Computed values

Compound, Space group, Functional, Calculated energy band gap [eV]
BiS₆SbY₂, "Pm, monoclinic", HSE, 1.42